{"compound": "Ta2WRu2", "space_group": "I4mm", "method": "r²SCAN+SOC", "formation energy [eV atom⁻¹]": -0.1}
{"compound": "Li2LaAgI6", "space_group": "P-3m1", "method": "PET-MAD-S 1.6 (machine-learned potential)", "formation energy [eV atom⁻¹]": -1.3}